Simulation summary

Crystal	Symmetry	Case	Theory	Result
Ti3Ir2SnO	Fd-3m	(110) surface	r2SCAN meta-GGA	specific surface energy 1.74 J m-2
β-CsBiS2	-	-	r2SCAN meta-GGA	bulk elastic modulus 18 GPa
Al2GeTe2	P3m1, no. 156	-	HSE06 hybrid DFT	calculated direct band gap 1.48 eV; calculated electronic band gap Eg with SOC included 1.24 eV
rubidium indium gallium oxide RbIn3Ga2O8	R-3m, no. 166	(0001) surface	r2SCAN meta-GGA	ionization energy 1.16 eV